Simulation summary

Q: What does r2SCAN+rVV10 give for the ligand transfer F* + SiHCl(CH3)2 → Cl* + SiHF(CH3)2, which hands Cl to a top Zn atom (originally bonded to 4 F and 1 O) on fluorinated ZnO(10-10) in the wurtzite structure, 11.9×10¹⁴ F/cm² (1.34 nm² cell) (remark: the surface is metastable, as it has a lower form)?
A: The length of the Cl–Zn bond formed in the reaction, in the product geometry is 2.29 Å.